DFT results

compound & symmetry & system & theory & remark & formation energy [eV per atom] & observed \\
\hline
Fe8SnGeSi6 & R3 & - & PBE & - & -0.28 & - \\
TlTiAsSe$_5$ & P$\bar{1}$, #2 & - & PBE & - & -0.50 & - \\
Ge$_2$SbGaTe$_2$Se$_3$ & P3m1, #156 & - & r2SCAN & doubtful: it includes the strain energy of another functional's geometry & -0.16 & - \\
BiSbSeTe2 & R3m & - & PBE+D3(BJ) & - & -0.20 & - \\
cubic vanadium monocarbide & - & - & r2SCAN+rVV10 & doubtful: it includes the strain energy of another functional's geometry & -0.60 & formation enthalpy = -100.8 kJ/mol (cubic, 298 K) \\
TaNbMoP3 & Amm2 & - & rSCAN & doubtful: it includes the strain energy of another functional's geometry & -0.96 & - \\
BaSrTiSnO$_6$ & F$\bar{4}$3m, #216 & - & SevenNet-l3i5 (machine-learned potential) & - & -2.65 & - \\
CoAgCuIn & P3m1, #156 & - & MS2 & doubtful: it includes the strain energy of another functional's geometry & 0.14 & - \\
Ti$_4$Si$_3$Ge & Cmmm, #65 & - & PBE & - & -0.50 & - \\
CsNaBeF$_4$ & P6$_3$, #173 & - & PBEsol & - & -3.03 & - \\
Nb$_2$Se$_3$SBr$_4$ & Cm, #8 & - & PBE+D3(BJ) & - & -0.91 & - \\
rocksalt magnesium sulphide & - & - & PBE & - & -1.43 & formation enthalpy = -346 kJ/mol (rock salt) \\
La$_4$N$_2$S$_3$ & Pnnm, #58 & - & PBE & - & -1.94 & - \\
LuYNi2In & Amm2 & - & MACE-MPA-0 (machine-learned potential) & - & -0.55 & - \\
InGaO$_2$ & P3m1, #156 & - & PBE+D3(BJ) & - & -1.33 & - \\
Sr$_2$Mg$_3$InAg$_2$ & I4mm, #107 & - & MACE-MPA-0 (machine-learned potential) & - & -0.14 & - \\
B$_6$P$_5$As & Cm, #8 & - & LDA & - & -0.40 & - \\
Sn$_7$Ge$_3$Si$_2$ & P3m1, #156 & - & PBE & - & 0.10 & - \\
weberite-type La$_3$TaO$_7$ & - & - & PBEsol & - & -3.47 & - \\
Mn$_3$Co$_2$IrGe$_6$ & Cmmm, #65 & - & PBEsol & - & -0.19 & - \\
Li$_2$TaNbO$_6$ & C2, #5 & - & SevenNet-0 (machine-learned potential) & - & -2.57 & - \\
copper aluminium diselenide & Amm2, #38 & - & PET-OMat-S (machine-learned potential) & doubtful: it includes the strain energy of another functional's geometry & -0.35 & - \\
GeSb$_2$Se$_2$Te$_2$ & R3m, #160 & - & LDA & doubtful: it includes the strain energy of another functional's geometry & -0.10 & - \\
Al$_3$As$_2$Sb & Imm2, #44 & - & MACE-MPA-0 (machine-learned potential) & - & -0.36 & - \\
SnGe$_2$N$_4$ & P2$_1$/m, #11 & - & PBE & - & 0.15 & - \\
Al$_2$GaNb$_3$N$_8$ & Pm, #6 & - & LDA & doubtful: it includes the strain energy of another functional's geometry & -1.09 & - \\
alpha-gallium(III) nitride & - & - & PBEsol+D3(BJ) & doubtful: it includes the strain energy of another functional's geometry & -0.59 & formation enthalpy = -160 kJ/mol \\
HfSnGe$_2$O$_8$ & I$\bar{4}$, #82 & - & PBEsol & - & -2.15 & - \\
cassiterite (stannic oxide) & - & - & r2SCAN & doubtful: it includes the strain energy of another functional's geometry & -1.89 & formation enthalpy = -580.7 kJ/mol (tetragonal, 298 K) \\
Bi$_4$AsTe$_3$SeBr & Cm, #8 & - & PBE+D3(BJ) & - & -0.25 & - \\
In$_3$Ga$_3$SeS$_2$Te$_3$ & - & sheet & PBEsol & - & -0.32 & - \\
Ni2GeSi & Pmc21 & - & PBEsol & - & -0.45 & - \\